Calculated properties

We ran HSE06 on aluminum at the gallium position (AlGa) (12-fold site) in tetragonal Ga6Ag (space group P4/mmm, #123) (substituted fraction x = 1/24) and found that its density of states within about 0.4 eV of the Fermi level is 0.323 states/eV per atom.

We ran OFR2 on rhombohedral Ir3Te2 (space group R32, #155) and found that its density of states within about 0.4 eV of the Fermi level is 0.785 states/eV per atom.